Computed values

Within vdW-DF2, the (0001) facet of ilmenite cadmium metastannate (15.0 Å slab) is found to have an electron affinity of 5.17 eV. The (100) facet of strontium titanium tin oxide (Sr2TiSnO6) (space group I4/m, No. 87) (8.4 Å slab) was studied in GGA-PBEsol, where its electron affinity equals 3.77 eV. Within HSE06@PBE, the (110) facet of double perovskite Cs2AgInF6 (6.4 Å slab) is found to have an electron affinity of 3.30 eV. Within GGA-PBE, the (110) facet of aluminium antimonide (space group F-43m, No. 216) (8.8 Å slab) is found to have an electron affinity of 4.03 eV. In experiments on it, the electron affinity is 3.6 eV (single crystal, (110) face, 300 K). Within DFT-LDA, the (010) facet of indium gallium arsenide (InGa2As3) (space group Imm2, No. 44) (18.3 Å slab) is found to have an electron affinity of 4.47 eV. Neutral antisite Ga on the In sublattice in a sheet of indium gallium sulfide (InGaS2) (calculated in a cell of 36 atoms) was studied in GGA-PBE (remark: doubtful), where its electron affinity equals 4.44 eV. Within WC, the (100) facet of chromium(III) tantalate (space group Pmn21, No. 31) (6.1 Å slab) is found to have an electron affinity of 4.69 eV. In incorporated on the W sublattice in a sheet of tungsten molybdenum sulfide (WMoS4) (sublattice concentration 1/6) was studied in HSE, where its electron affinity equals 5.16 eV. The (11-20) facet of In2AlP2As (space group P3m1, No. 156) (4.1 Å slab) was studied in DFT-LDA, where its electron affinity equals 3.93 eV. A sheet of 12R-PbI2 (space group R-3m) (2 layers) was studied in LAK, where its electron affinity equals 3.49 eV. The (100) facet of Ga2AlNP2 (space group Imm2, No. 44) (3.6 Å slab) was studied in GGA-PBE, where its electron affinity equals 4.15 eV. The (010) facet of titanium(IV) oxide (space group Pnma, No. 62) (7.5 Å slab) was studied in GGA-PBEsol, where its electron affinity equals 4.57 eV. In experiments on TiO2 (rutile, P42/mnm), the electron affinity is 4 eV. Within PBEsol+D3(BJ), the (11-20) surface of InGaPAs (space group R3m) (12.4 Å film) is found to have an electron affinity of 3.97 eV. The (010) facet of digold trioxide (space group Fdd2, No. 43) (9.7 Å slab) was studied in GGA-PBE, where its electron affinity equals 6.33 eV. The (10-11) facet of beta-quartz-type beryllium difluoride (13.3 Å slab) was studied in PBE+D3(BJ), where its electron affinity equals 2.61 eV. The (10-10) facet of w-aluminium nitride (5.4 Å slab) was studied in DFT-LDA, where its electron affinity equals 3.36 eV. In experiments on AlN (wurtzite, P63mc), the electron affinity is 1.9 eV (298 K). Within r²SCAN, the (010) surface of Ge2BiSbTe5 (space group Cm) (9.1 Å film) (remark: doubtful: the cell's symmetry or starting geometry may have kept it from a lower structure) is found to have an electron affinity of 4.48 eV. Within r²SCAN, the (100) facet of Ga5P3As2 (space group I-4m2, No. 119) (5.9 Å slab) is found to have an electron affinity of 4.83 eV. The (100) surface of MgCd4SSe4 (space group Imm2) (8.5 Å film) was studied in PBE+D3, where its electron affinity equals 3.93 eV. Within PBE+D3(BJ), a two-dimensional (2D) nanosheet of W2S3Se (space group Pm, No. 6) (2L) (remark: doubtful) is found to have an electron affinity of 3.50 eV. Within TPSS, the (10-10) facet of cadmium(II) sulfide (space group P63mc, No. 186) (10.9 Å slab) is found to have an electron affinity of 4.44 eV. Experimentally, CdS (wurtzite, P63mc) has an electron affinity of 4.73 eV. Within SCAN, the (11-20) surface of CdZnNBr (space group R3m) (3.5 Å film) is found to have an electron affinity of 4.10 eV. Within HSE06@PBE, the (11-20) facet of magnesium cadmium sulfide (MgCdS2) (space group R-3m, No. 166) (11.4 Å slab) is found to have an electron affinity of 3.99 eV. A two-dimensional (2D) nanosheet of WSSe (space group R3m, No. 160) (1 layer thick) was studied in PBEsol+D3(BJ)-ATM (remark: doubtful), where its electron affinity equals 3.28 eV. Within GGA-PBEsol, the (111) facet of diamond-cubic germanium (space group Fd-3m, No. 227) (slab thickness 16.4 Å, H-passivated) is found to have an electron affinity of 4.05 eV. Within GGA-PBEsol, the (11-20) surface of In2GaAs2Sb (space group P3m1) (6.5 Å film) is found to have an electron affinity of 4.60 eV. The (110) facet of B1 sodium hydride (10.2 Å slab) was studied in DFT-LDA, where its electron affinity equals 1.33 eV. The (010) facet of SnSi3CGe3 (space group Cm, No. 8) (3.8 Å slab) was studied in GGA-PBE, where its electron affinity equals 4.18 eV. The (010) facet of titanium orthosilicate (space group Cmmm, No. 65) (6.2 Å slab) was studied in DFT-LDA, where its electron affinity equals 6.63 eV. A (110) thin film of indium mononitride (ca. 8 Å thick, outermost indium exchanged for scandium) was studied in GGA-PBEsol, where its electron affinity equals 3.58 eV. The (11-20) surface of LiAgCl2 (space group R3m) (6.0 Å film) was studied in DFT-LDA, where its electron affinity equals 3.87 eV. The (11-20) facet of GeSi5 (space group P3m1, No. 156) (slab thickness 5.9 Å, H-passivated) was studied in HSE06@PBE, where its electron affinity equals 3.07 eV.